DFT results

Crystal; Space group; Method; Result
Na₄B₂O₅; C2/c; r²SCAN; "mean Bader atomic volume of sodium 8.4 Å³; mean Bader atomic volume of boron 1.6 Å³; mean Bader atomic volume of oxygen 17.2 Å³"
Rb₂K₂ZnP₂; R3̄m; r2SCAN+rVV10; "mean Bader atomic volume of rubidium 32.5 Å³; mean Bader atomic volume of potassium 25.7 Å³; mean Bader atomic volume of zinc 28.1 Å³; mean Bader atomic volume of phosphorus 48.8 Å³"
La₂Au₆Ge₃; P6̄2m; r²SCAN; "mean Bader atomic volume of lanthanum 22.0 Å³; mean Bader atomic volume of gold 23.6 Å³; mean Bader atomic volume of germanium 16.8 Å³"
BaBiVO5; P-1; r²SCAN; "mean Bader atomic volume of barium 24.0 Å³; mean Bader atomic volume of bismuth 22.4 Å³; mean Bader atomic volume of vanadium 7.6 Å³; mean Bader atomic volume of oxygen 16.8 Å³"
Ca4SiP; I41/amd; r²SCAN; "mean Bader atomic volume of calcium 16.6 Å³; mean Bader atomic volume of silicon 56.2 Å³; mean Bader atomic volume of phosphorus 47.5 Å³"
Ti₂Se₃; P3̄1c; r²SCAN; "mean Bader atomic volume of titanium 10.2 Å³; mean Bader atomic volume of selenium 27.4 Å³"
CsLiZn₂Br₆; C2/c; r2SCAN+rVV10; "mean Bader atomic volume of cesium 39.4 Å³; mean Bader atomic volume of lithium 4.0 Å³; mean Bader atomic volume of zinc 13.9 Å³; mean Bader atomic volume of bromine 40.7 Å³"
HfZrMn₄; P6₃mc; r²SCAN; "mean Bader atomic volume of hafnium 16.4 Å³; mean Bader atomic volume of zirconium 15.6 Å³; mean Bader atomic volume of manganese 16.3 Å³"
HfAsH; P6̄m2; r²SCAN; "mean Bader atomic volume of hafnium 12.4 Å³; mean Bader atomic volume of arsenic 22.3 Å³; mean Bader atomic volume of hydrogen 5.7 Å³"
LaMgPd₄Sb₂; R3̄m; r²SCAN; "mean Bader atomic volume of lanthanum 22.3 Å³; mean Bader atomic volume of magnesium 5.3 Å³; mean Bader atomic volume of palladium 21.0 Å³; mean Bader atomic volume of antimony 23.1 Å³"
CaYMg₆; Amm2; r²SCAN; "mean Bader atomic volume of calcium 16.7 Å³; mean Bader atomic volume of yttrium 23.7 Å³; mean Bader atomic volume of magnesium 27.8 Å³"
Ca₂AlGe₂; C2/m; r²SCAN; "mean Bader atomic volume of calcium 15.0 Å³; mean Bader atomic volume of aluminum 12.4 Å³; mean Bader atomic volume of germanium 36.4 Å³"
Sc6CoSb2; P-62m; r²SCAN; "mean Bader atomic volume of scandium 13.9 Å³; mean Bader atomic volume of cobalt 35.4 Å³; mean Bader atomic volume of antimony 39.1 Å³"
Sr₂ZnIn₂; C2/m; r²SCAN; "mean Bader atomic volume of strontium 22.4 Å³; mean Bader atomic volume of zinc 26.3 Å³; mean Bader atomic volume of indium 40.4 Å³"
CaCu5-type ThFe₅; -; r²SCAN; "mean Bader atomic volume of thorium 21.6 Å³; mean Bader atomic volume of iron 14.0 Å³"
La₃SbS₆; Cmc2₁; r2SCAN+rVV10; "mean Bader atomic volume of lanthanum 21.3 Å³; mean Bader atomic volume of antimony 24.5 Å³; mean Bader atomic volume of sulfur 30.4 Å³"
MnRh₃Ge₂; P6₃/mmc; r²SCAN; "mean Bader atomic volume of manganese 11.4 Å³; mean Bader atomic volume of rhodium 16.3 Å³; mean Bader atomic volume of germanium 13.5 Å³"
Tl₂SrCuCl₅; Cmc2₁; r2SCAN+rVV10; "mean Bader atomic volume of thallium 29.5 Å³; mean Bader atomic volume of strontium 18.5 Å³; mean Bader atomic volume of copper 14.9 Å³; mean Bader atomic volume of chlorine 30.5 Å³"
B2 NiSi; -; r²SCAN; "mean Bader atomic volume of nickel 10.8 Å³; mean Bader atomic volume of silicon 11.2 Å³"
Sr2MnAs2; Ibam; r2SCAN+rVV10; "mean Bader atomic volume of strontium 20.6 Å³; mean Bader atomic volume of manganese 14.1 Å³; mean Bader atomic volume of arsenic 39.6 Å³"
AuIn₆Ge₂; P6̄2m; r²SCAN; "mean Bader atomic volume of gold 25.4 Å³; mean Bader atomic volume of indium 22.9 Å³; mean Bader atomic volume of germanium 24.5 Å³"
Pd₁₅Sn₄Bi; P4/mmm; r²SCAN; "mean Bader atomic volume of palladium 16.3 Å³; mean Bader atomic volume of tin 15.6 Å³; mean Bader atomic volume of bismuth 18.5 Å³"
Ni₁₃Zn₃; Amm2; r²SCAN; "mean Bader atomic volume of nickel 11.0 Å³; mean Bader atomic volume of zinc 10.6 Å³"
β-Cu2P2O7; C2/m; r2SCAN+U; "mean Bader atomic volume of copper 10.0 Å³; mean Bader atomic volume of phosphorus 2.7 Å³; mean Bader atomic volume of oxygen 13.6 Å³"
RbInIBr; P4/mmm; r2SCAN+rVV10; "mean Bader atomic volume of rubidium 28.4 Å³; mean Bader atomic volume of indium 35.5 Å³; mean Bader atomic volume of iodine 55.4 Å³; mean Bader atomic volume of bromine 46.6 Å³"
2H-LiTaS₂; -; r²SCAN; "mean Bader atomic volume of lithium 3.4 Å³; mean Bader atomic volume of tantalum 13.6 Å³; mean Bader atomic volume of sulfur 22.9 Å³"
LaMg₁₄Ni; Amm2; r²SCAN; "mean Bader atomic volume of lanthanum 29.6 Å³; mean Bader atomic volume of magnesium 19.7 Å³; mean Bader atomic volume of nickel 46.9 Å³"
WFe₅Al₄; P4/mmm; r²SCAN; "mean Bader atomic volume of tungsten 15.9 Å³; mean Bader atomic volume of iron 16.4 Å³; mean Bader atomic volume of aluminum 7.3 Å³"
Ba₄InBi₄; P4₂/nmc; r2SCAN+rVV10; "mean Bader atomic volume of barium 31.9 Å³; mean Bader atomic volume of indium 24.9 Å³; mean Bader atomic volume of bismuth 57.8 Å³"
Ca₂RhIn₆; P3̄m1; r²SCAN; "mean Bader atomic volume of calcium 15.5 Å³; mean Bader atomic volume of rhodium 24.4 Å³; mean Bader atomic volume of indium 27.5 Å³"
MgAgGa₃; P2₁/m; r²SCAN; "mean Bader atomic volume of magnesium 7.0 Å³; mean Bader atomic volume of silver 23.3 Å³; mean Bader atomic volume of gallium 20.0 Å³"
ScNi₄Zn; F4̄3m; r²SCAN; "mean Bader atomic volume of scandium 10.1 Å³; mean Bader atomic volume of nickel 12.8 Å³; mean Bader atomic volume of zinc 13.4 Å³"